{"formula": "Sc2In2GaN5", "sg": "#8", "case": "neutral N interstitial (N_i), 30-atom cell, from the pure elements", "xc": "DFT-PBEsol", "defect formation energy [eV]": 2.68}
{"formula": "orthorhombic dinickel germanide (0 1 0) surface", "case": "7.6 Å film", "xc": "DFT-r2SCAN", "remark": "doubtful: it includes the strain energy of another functional's geometry", "γ_surf [J m⁻²]": 1.71}
{"formula": "GaBP2", "sg": "#115", "xc": "MACE-MPA-0 (machine-learned potential)", "cell volume per atom [Å³/atom]": 15.6}
{"formula": "strontium zinc oxysulfide", "sg": "#63", "xc": "optB88-vdW", "E_f [eV atom⁻¹]": -2.10}
{"formula": "Nb4C3Si MAX phase", "case": "Sb-on-Si substitution (Sb_Si), 16.7% Sb", "xc": "DFT-PBE", "average DOS within approximately ±0.4 eV of the Fermi level [states/eV per atom]": 0.423}
{"formula": "PtSeTe (11-20) surface", "sg": "#156", "case": "9.8 Å film", "xc": "DFT-r2SCAN", "WF [eV]": 4.79}
{"formula": "molybdenum tetraboride", "sg": "#71", "xc": "PET-OMat-S (machine-learned potential)", "cell volume per atom [Å³/atom]": 8.6}
{"formula": "CuAl2-type chromium diantimonide (1 0 1) surface", "case": "8.5 Å film", "xc": "DFT-PBEsol", "γ_surf [J m⁻²]": 0.82}
{"formula": "hafnium(III) nitride (11-20) surface", "sg": "#186", "case": "8.6 Å film", "xc": "DFT-PBEsol", "WF [eV]": 3.64, "expt.": "HfN (Fm-3m): work function = 3.7 eV"}
{"formula": "In4TeSe2S", "sg": "#6", "xc": "DFT (LDA)", "remark": "doubtful: it includes the strain energy of another functional's geometry", "E_f [eV atom⁻¹]": -0.44}
{"formula": "VNbSe4", "sg": "#14", "xc": "DFT-HSE06", "maximum atom-resolved spin moment [μB]": 1.815}
{"formula": "reidite (zirconium(IV) silicate)", "sg": "#88", "xc": "HSE06@PBE", "calculated lowest direct bandgap [eV]": 6.422}
{"formula": "TiMoS3Se", "sg": "#156", "xc": "r²SCAN+D3(BJ)", "length of lattice vector a [Å]": 3.275, "c-axis lattice parameter [Å]": 12.35}
{"formula": "Sn2SiGe3 (0 1 0) surface", "sg": "#8", "case": "4.3 Å film, hydrogen-capped", "xc": "DFT-PBE", "calculated lowest direct bandgap [eV]": 1.972}
{"formula": "In2Ga3P2As3 (0 1 0) surface", "sg": "#44", "case": "6.1 Å film", "xc": "LAK", "conduction band minimum below the vacuum level [eV]": 4.80}
{"formula": "ZrWTe8", "sg": "P422", "case": "(100) surface, 13.0 Å film", "xc": "DFT-PBEsol", "WF [eV]": 4.77}
{"formula": "MnAl", "sg": "P4/mmm", "case": "(110) surface, 11.6 Å film", "xc": "DFT-PBEsol", "average DOS within approximately ±0.2 eV of the Fermi level [states/eV per atom]": 0.684, "spin polarization near the Fermi level [%]": -10.15, "maximum atom-resolved spin moment [μB]": 2.687}
{"formula": "MoWMn2Co4P4", "sg": "#6", "xc": "SevenNet-l3i5 (machine-learned potential)", "Hill-averaged shear modulus G_H [GPa]": 62.48, "Hill-averaged Young's modulus [GPa]": 170.4, "ω_max(Γ) of the simulation cell [cm-1]": 410.7, "ΔE_mix vs. Pmn21 WMnCo2P2 and Pmn21 MoMnCo2P2 [meV/atom]": -0.750}
{"formula": "TiW2B6", "sg": "#166", "xc": "DFT-r2SCAN", "length of lattice vector a [Å]": 5.250, "c-axis lattice parameter [Å]": 9.801}
{"formula": "wurtzite indium mononitride (11-20) surface", "sg": "#186", "case": "7.0 Å film", "xc": "DFT (LDA)", "calculated lowest direct bandgap [eV]": 0.604, "expt.": "bulk InN (P63mc): band gap = 0.7 eV (300 K, direct)"}
{"formula": "GeSi2N4 (0 1 0) surface", "sg": "#11", "case": "4.4 Å film", "xc": "HSE06@PBE", "conduction band minimum below the vacuum level [eV]": 4.94}
{"formula": "Si3H", "case": "sheet, with F for the outermost H", "xc": "DFT-PBEsol", "E_vac − E_VBM [eV]": 6.54}
{"formula": "ScZrCu2 (1 1 0) surface", "sg": "#123", "case": "6.8 Å film", "xc": "DFT-PBEsol", "γ_surf [J m⁻²]": 1.59}
{"formula": "Ga6N5P", "sg": "P3m1", "case": "O substituting for N (site 2 of 5), 1 in 15", "xc": "MACE-MPA-0 (machine-learned potential)", "energy of substitution [eV]": -1.56}